CdMg2STe2 (C222) / LDA (remark: doubtful: it includes the strain energy of another functional's geometry) / ΔEf -0.76 eV per atom
Ni3Cu (P4/mmm) / HSE06 / ΔEf 0.04 eV per atom
Ta3N (P-6m2) / rMS-RPBEl / ΔEf -0.32 eV per atom
Hf3VC2Si2 (P3m1) / HSE06 (remark: doubtful: it includes the strain energy of another functional's geometry) / ΔEf -0.76 eV per atom
AuSnSb (F-43m) / OFR2 / ΔEf 0.00 eV per atom
Zn7S2Se2Te3 (R3m) / PBEsol+D3(BJ) (remark: doubtful: it includes the strain energy of another functional's geometry) / ΔEf -0.40 eV per atom
Pd2HgCu3 (P4/mmm) / HSE06 / ΔEf -0.16 eV per atom
Ca2MnAg3Ge4 (C222) / HSE06 / ΔEf -0.33 eV per atom
Ba2PCl (R-3m) / LDA / ΔEf -1.77 eV per atom
TiRe (Pm-3m) / HSE06 (remark: doubtful: it includes the strain energy of another functional's geometry) / ΔEf -0.46 eV per atom
ordered Sr0.8Ba0.2O (I4/mmm) / r2SCAN+D4 / ΔEf -2.96 eV per atom
CdAgPt2In2 (P-4m2) / optB88-vdW / ΔEf -0.25 eV per atom
ordered In0.8Ga0.2P0.4Sb0.6 (R3m) / r²SCAN / ΔEf -0.25 eV per atom
GaAl5P3As3 (Pmm2) / r²SCAN / ΔEf -0.65 eV per atom
Zr4PdPt3Ge4 (P-43m) / AM05 / ΔEf -0.96 eV per atom
GaAlSe3 (R3c) / PBEsol / ΔEf -0.61 eV per atom
InAl5P3Sb3 (P3m1) / LDA / ΔEf -0.27 eV per atom
TiNi2 (Fd-3m) / PET-OMat-S (machine-learned potential) / ΔEf -0.37 eV per atom
LiCuAl2Se4 (I-42m) / WC / ΔEf -0.82 eV per atom
BTeF (Amm2) / rVV10 / ΔEf -0.95 eV per atom
W3Si4 (I4/mmm) / PBEsol / ΔEf -0.39 eV per atom
Al2Ga3N4P (Imm2) / PBEsol / ΔEf -0.69 eV per atom
CaZnO2 (R-3m) / PBEsol / ΔEf -2.11 eV per atom
SrMgPtGe2 (I-4m2) / PET-MAD-S 1.6 (machine-learned potential) / ΔEf -0.70 eV per atom
TaAuPtPd (I-4m2) / optPBE-vdW / ΔEf -0.36 eV per atom
BaIr2Ni (R-3m) / MACE-MPA-0 (machine-learned potential) / ΔEf -0.10 eV per atom
La4As (Pm-3m) / LAK / ΔEf -0.48 eV per atom
SnPt2Se6 (R-3) / rev-vdW-DF2 / ΔEf -0.37 eV per atom
PdAuSn (I4mm) / HSE06 / ΔEf -0.37 eV per atom
Sn3S4Se2 (P3m1) / MS-PBEl (remark: doubtful: it includes the strain energy of another functional's geometry) / ΔEf -0.32 eV per atom
Ag5In (R32) / HSE06 / ΔEf -0.06 eV per atom
SnSi3Ge4 (P3m1) / PET-MAD-S 1.6 (machine-learned potential) / ΔEf 0.07 eV per atom